Q: What does DFT (r2SCAN) give for In4NiRhSc2 (Amm2, #38)?
A: The closest Ni–In contact distance is 2.62 Å, the closest Rh–In contact distance is 2.70 Å, the closest Sc–Ni contact distance is 2.79 Å and the closest Sc–Rh contact distance is 2.82 Å.

Q: What does hybrid DFT (HSE06) give for Rb<sub>3</sub>Hg<sub>2</sub>F<sub>7</sub> (I4/mmm)?
A: The theoretical smallest direct band-gap energy E<sub>g</sub>,dir is 4.68 eV, the theoretical band gap with SOC is 2.90 eV and the theoretical min. direct gap (incl. SOC) is 4.55 eV.

Task: estimate the r2SCAN+U result for Li4FeSi2O7 (Cc).
Answer: Fe local moment 3.33 μ_B

Q: What does GW (G0W0 from r2SCAN) give for Ba<sub>3</sub>GeO<sub>5</sub> (I4/mcm)?
A: The theoretical band gap E<sub>g</sub> is 5.20 eV.

Q: What does DFT (r2SCAN) give for Sc<sub>4</sub>Rh<sub>2</sub>AuIn (R-3m)?
A: The bulk resistivity times mean free path along the axis where the product is largest is 12.8 ×10⁻¹⁶ Ω m².

Task: estimate the DFT (r2SCAN) result for Sr<sub>2</sub>ZnAl<sub>3</sub> (Cm).
Answer: elastic shear modulus 34.5 GPa, Young's modulus E 82.5 GPa, Poisson ratio (ν) 0.20, ρ 3.61 g/cm^3, B 44.8 GPa and A^U 0.45

Q: What does DFT (r2SCAN) give for NaZnPuO<sub>5</sub> (C2/c)?
A: The formation energy is -2.10 eV atom⁻¹.

Task: estimate the r2SCAN+rVV10 result for KAgSiAs2 (Cmme).
Answer: ΔE(VB1–VB2) 0.69 eV